Within DFT (r2SCAN), cubic Hf2CrPd (Fm-3m) is found to have a formation energy of -0.14 eV/atom.
Within PET-MAD-S 1.6 (machine-learned potential), Li4MgZn3As4 (P-43m) is found to have a formation energy of -0.69 eV/atom.